Calculated properties

formula	case	functional	remark	result
amorphous mixed oxide of indium, gallium and zinc in the atomic proportions 5:1:6	O atom (bonded to 4 Zn at 1.88 to 2.26 Å), pristine structure from quench run 5	HSE06 on r2SCAN geometries	such values missed their lab check; a learned potential made the glass	oxygen-17 quadrupolar coupling C_Q 2.49 MHz
amorphous mixed oxide of indium, gallium and zinc in the atomic proportions 3:2:1	O atom (bonded to 3 In; to 4 In without the defect; 3.94 Å from the defect) at interstitial H (charge +1; as a hydroxyl; nearest metals Ga at 2.5 Å, In at 2.7 Å, Zn at 2.8 Å, Ga at 3.1 Å and In at 3.1 Å)	r²SCAN	such values missed their lab check; a learned potential made the glass; includes a lasting rearrangement of the glass	oxygen-17 quadrupolar coupling C_Q 4.36 MHz; quadrupolar asymmetry 0.27
amorphous In-Zn mixed oxide with a molar In-to-Zn ratio of 5:1	O atom (bonded to 4 In; 3.14 Å from the defect) at an O vacancy (charge 0; the missing O was bonded to 1 In and 2 Zn; nearest metals Zn at 1.6 Å, Zn at 1.6 Å, In at 1.8 Å, In at 3.1 Å and In at 3.6 Å)	r²SCAN	such values missed their lab check; a learned potential made the glass; the sign means little, as η is near 1	oxygen-17 quadrupolar coupling C_Q 1.57 MHz; quadrupolar asymmetry 0.98
amorphous In-Ga mixed oxide with a molar In-to-Ga ratio of 3:1	O atom (bonded to 3 In and 1 Ga at 2.07 to 2.21 Å), pristine structure from quench run 7	HSE06 on r2SCAN geometries	such values missed their lab check; a learned potential made the glass	oxygen-17 quadrupolar coupling C_Q 2.33 MHz